DFT results

At the PBEsol level, Ga2Se2S [Cm, No. 8] (remark: doubtful) shows a hole mass (harmonic mean over directions) of 0.760 m_e.

According to PBEsol+D3(BJ), Mg2Cd4S3Se3 [P3m1] (remark: doubtful: it includes the strain energy of another functional's geometry) has a formation energy of -0.81 eV per atom.

At the optB88-vdW level, Ag2Ge4Sb5As [Cm] shows a density of states within about 0.4 eV of the Fermi level of 0.216 states/eV per atom.

At the HSE06 level, BaVBiO6 (barium vanadium bismuth oxide) [P312, No. 149] shows a theoretical smallest direct gap of 2.351 eV.